Simulation summary

| Formula | System | Method | Remark | ΔE_des of the etch product [eV] |
|---|---|---|---|---|
| α-AlF3(01-12) at its sixfold-coordinated site | reaction Al(CH3COO)3* → Al vacancy + Al(CH3COO)3(g) at a top Al atom (originally bonded to 6 F), 1.92 nm² cell | r²SCAN+rVV10 | not checked against measurements; a state may be metastable | 6.86 |